## silicon, O_{i}-Te_{Si} associate, N↑ − N↓ equivalent to 0 μB at q = +2 and 1 μB at q = +1
DD-r2SCAN results
configuration coordinate displacement ΔQ for the +2/+1 transition: 0.78 amu^½ Å
peak atomic displacement for the +2/+1 charge-state pair: 0.09 Å

## V_O + N near the HfO2/GaN(0001) interface, interface 1, GaN (0001) (Ga face)/amorphous HfO2, d = 0.8 Å into the HfO2
HSE06 hybrid DFT results
remark: one site in one model; this method missed its lab check
isotropic HFCC (14N) of the atom with the largest spin population, charge state +2: 16.9 MHz

## diffusion of the pair of substitutional Mg and a vacancy on Ti sites in bulk C54 TiSi2
r2SCAN meta-GGA results
remark: not checked against measurements
migration energy barrier: 4.00 eV

## SiH3CH3 adsorbed on a silicon-terminated Mo3Si(110) slab precovered with 7.4 bromine atoms per nm², simulation cell of 1.35 nm² in the surface plane
r2SCAN+rVV10//rev-vdW-DF2 results
remark: the same calculation in rev-vdW-DF2 missed its lab check on clean surfaces; it binds differently on the clean surface
ΔE_ads relative to the clean surface (positive = weaker adsorption): 1.30 eV

## α-quartz silicon dioxide in P3221, Cu_{i}-Ge_{Si} associate, charge +2, spin 1/2, about C1 symmetry, nucleus: O with 2 Si at 1.65 to 1.67 Å and 1 Cu at 2.24 Å, 2.24 Å from the atom with the most spin
HSE06 hybrid DFT results
oxygen-17 hyperfine interaction tensor eigenvalue closest to zero: -13.2 MHz
oxygen-17 hyperfine interaction tensor eigenvalue with the middle absolute value: -13.3 MHz
principal component of A(¹⁷O) with the largest absolute value: -33.2 MHz
core-polarization contribution to the ¹⁷O isotropic hyperfine coupling constant: 4.75 MHz

## molybdenum in Im-3m, pair of hydrogen interstitials, supercell: 108 sites, separation: 1.62 Å, shared host neighbors: 3, Mo neighbors of each H: 4
RPBE on rescaled r2SCAN geometries results
remark: not checked against measurements
Eb (positive if bound): -0.385 eV

## cubic SrTiO3 in Pm-3m, vanadium (V, which isn't a vacancy) on Ti's site, with the pure elements as reservoirs
r2SCAN with HSE06 band edges results
remark: not checked against measurements
ΔHf (EF = E_VBM + Eg/2): 1.59 eV
q minimizing the formation energy E_f(q) at EF = Eg/2 above the VBM: 1 e

## In-Ga-Zn oxide (amorphous, 2:1:3 metal atomic ratio), In atom (neighbours O at 2.10, 2.13, 2.15, 2.17 and 2.21 Å; nearest metal In at 3.20 Å; 4.49 Å from the defect) at an O vacancy with one H 2.9 Å away (charge 0; as H on metal; the missing O was bonded to 3 In; the metals nearest to the vacant site are In at 2.1 Å, In at 2.5 Å, In at 2.6 Å, Ga at 2.7 Å and Ga at 3.1 Å)
HSE06 on r2SCAN geometries results
remark: a learned potential made the glass; the structure isn't a minimum in HSE06; it may ionize in a larger cell; this form is never the stable one in HSE06
site-projected s spin magnetisation (PAW sphere): 0.005 electrons
np↑ − np↓ within the atomic PAW sphere: 0.000 electrons
d component of the site-projected spin magnetisation (PAW sphere): 0.001 electrons

## P on Si's site with added H near the interface of nitrided SiO2 on 4H-SiC(11-20), 2.2 Å deep in the 4H-SiC, measured from interface 1
HSE06 hybrid DFT results
remark: one site in one model; its depth differs with its charge
integrated spin density in charge state +2: 0.00 Bohr magnetons

## shorted FeCAP made of (001)-oriented Pca21 Hf0.5Zr0.5O2 and (111)-oriented, titanium-terminated TiN electrodes, 8 cation planes thick, ordered alloy, rock-salt TiN strained to fit the film, abrupt single-domain model, polarization counted from cubic fluorite, with Hf in place of all the outermost cations at its top interface, polarized toward the top interface, planes counted from the interface that the polarization points away from
r2SCAN+rVV10 results
remark: not checked against measurements
average cation Bader charge in cation layer 7: 2.65 e
average cation Bader charge in cation layer 8: 1.97 e

## glassy InGaZnO4, reaction In-O + NH3 → In-NH2 + H-O of one molecule with one In-O bond, one scissile bond of 2.09 Å picked for a low-energy TS, attacked In centre bearing 5 O, departing O bearing 1 Zn and 2 In at 93° and 132° to the scissile bond
transition-state theory on r2SCAN+rVV10 results
remark: not checked against measurements; a learned potential made the glass; other bonds change too; may be several orders of magnitude too high; the search is unsure in glasses with a metal; rough, as the saddle's unstable mode wasn't resolved; includes a lasting rearrangement of the glass; a higher saddle may lie on the way; no tunnelling or back reaction
lg r at 25 °C (reaction frequency r per bond in s⁻¹, gas uptake equilibrated at 1 bar): -8.0

## reaction IrCp(CO)2* → Ir(CO)2* + (Cp)* on Ir(111) precovered with 1.9 (Cp) per nm², simulation cell of 1.61 nm² in the surface plane
optB88-vdW//rev-vdW-DF2 results
remark: the same calculation in rev-vdW-DF2 missed its lab check on clean surfaces' barriers; an adsorbate's ring lies on the surface, and has nearly left its metal; the layer has a lower arrangement that the search missed
Ea from the adsorbed reactant: 0.57 eV